Computed values

Q: What does r²SCAN+D3(BJ) give for HgO (P3221) (+2.4% uniaxial strain along [0001]) (remark: without LO-TO splitting)?
A: The maximum zone-center phonon frequency (no LO-TO splitting) is 600 1/cm.

Q: What does HISS give for Be2ZnCdSe4 (I-4) (remark: without LO-TO splitting)?
A: The maximum zone-center phonon frequency (no LO-TO splitting) is 517 1/cm.

Task: estimate the PBEsol result for YNbS4 (P2/c) (on the lattice of LaNbS4) (remark: without LO-TO splitting).
Answer: maximum zone-center phonon frequency (no LO-TO splitting) 392 1/cm

Q: What does PET-MAD-S 1.6+D3(BJ) (machine-learned potential) give for BClBrI (No. 11) (remark: without LO-TO splitting)?
A: The maximum zone-center phonon frequency (no LO-TO splitting) is 873 1/cm.